Calculated properties

According to ωB97M-V//r²SCAN+rVV10, C2H4 adsorbed on fluorinated bixbyite Y2O3(111) with 3.1 bridging F per nm² (coverage 0.52 per nm², intact) (remark: not checked against measurements) has an adsorption energy, defined as E(adsorbate/surface) − E(surface) − E(free adsorbate) of -0.58 eV.
According to rev-vdW-DF2, Rh(PF3)* dissociation into Rh* and PF3* on P-precovered Rh(111) (6.0 P/nm²) (1.01 nm² cell) (remark: this method puts whole depositions too far uphill; the surface itself rearranges) has a ΔEr (each adsorbed species calculated separately) of -0.07 eV.
At the rev-vdW-DF2//r²SCAN+rVV10 level, the reaction Al(NMe3)* + NMe3(g) → Al(NMe3)2* at a top Al atom (originally bonded to 6 F) on six-coordinate site of α-AlF3(01-12) (1.92 nm² cell) (remark: not checked against measurements; a state may be metastable) shows a reaction energy for uptake of the ligand of 0.19 eV.
At the ωB97M-V/SMD//B3LYP-D4 level, the first transition state in the aqueous cleavage of the Sc-N bond of Sc(OH)F(H2O)-NHSc(OH)2(H2O) (a cluster model of ScN) by F⁻ (3 further explicit waters, etchant at 1 mol/L, a path on which the metal first binds the new group; at this point: Sc-F forms) shows a Wiberg bond order between the central Sc and the leaving N of 0.46, a q_IAO(central Sc) of 1.36 e, an intrinsic atomic orbital (IAO) charge of the departing nitrogen of -1.00 e and a Wiberg index of the developing Sc···F bond of 0.13.
At the G0W0@ωB97X-D3(BJ)//ωB97X-D3(BJ) level, gaseous CF2BrI (name: bromodifluoroiodomethane) shows a binding energy of the occupied level numbered 7 from the HOMO, degenerate sets counted once of 16.6 eV, a binding energy of the occupied level numbered 8 from the HOMO, degenerate sets counted once of 18.6 eV and a binding energy of the occupied level numbered 9 from the HOMO, degenerate sets counted once of 20.0 eV.
At the PBE0-D3(BJ)/SMD//B3LYP-D4 level, aqueous hydrolysis of the silicon–nitrogen bond by H2O in silicon nitride modeled as the SiF3-NHSiF3 cluster (3 further explicit waters, in pure water, associative path) (remark: this method missed its lab check; the change with temperature is unreliable; ωB97M-V's Si-N barriers are far below those from measured etch rates) shows a per-bond log10 TST rate (rate in s⁻¹) in water alone at T = 80 °C of 7.7 and a per-bond log10 TST rate (rate in s⁻¹) in water alone at T = 160 °C of 7.2.
At the PW6B95-D3(BJ)//ωB97X-D3(BJ) level, the gas-phase protolysis AlH2Cl + H2 → AlH3 + HCl shows an enthalpy change from reactants to products at 298 K of 153.4 kJ mol⁻¹.
According to DFT (PBEsol), polar orthorhombic (Pca21) Hf0.5Zr0.5O2 with Si on 6.25% of the cation sites and Ce on 6.25% of the cation sites (stress-free, one quasi-random Hf14Zr14Si2Ce2O64 cell) has a direction-averaged clamped-strain static permittivity of 27.8, a static k value along the long a-axis at fixed strain of 21.6, a low-frequency dielectric constant along [010], clamped cell of 28.6 and a polar-axis (c) static dielectric constant, strain-clamped of 33.3.